Simulation summary

## rhombohedral Al3Ga2P3As2 [No. 160]
HSEsol results
calculated Eg (direct): 2.158 eV

## tetragonal B3N2P [No. 119], under 5 GPa pressure
rev-vdW-DF2 results
calculated Eg (direct): 1.711 eV

## tetragonal SnLi2GeS4 [No. 121]
LDA results
calculated Eg (direct): 1.694 eV

## Zn2AsBr [I-42d], on the lattice of Zn2PBr
RS-DDH results
calculated Eg (direct): 2.486 eV

## rhombohedral RhYH6 [No. 166]
HSE12s results
calculated Eg (direct): 3.080 eV

## tetragonal SnHf3Ba4O12 [No. 123]
LDA results
calculated Eg (direct): 3.237 eV

## cubic PbAuSc [No. 216]
HSE results
calculated Eg (direct): 0.537 eV

## trigonal GaInAg2O4 [No. 164]
HSE results
calculated Eg (direct): 2.764 eV

## trigonal ZnCdMg4O6 [No. 164], ε_[0001] = -0.8%, uniaxial
WC results
calculated Eg (direct): 2.294 eV

## orthorhombic AlGaPSb [No. 25]
B3LYP results
calculated Eg (direct): 1.437 eV

## hexagonal HgCaO2 [No. 194]
HSE results
calculated Eg (direct): 4.037 eV
mh* (harmonic average over directions): 1.188 m0
isotropic shear modulus μ (Hill approximation): 20.33 GPa
Young's modulus E in the Hill approximation: 55.78 GPa
C11: 96.76 GPa
C12: 34.97 GPa

## Rb2ZnCl4 [I4/mmm]
LDA results
calculated Eg (direct): 3.708 eV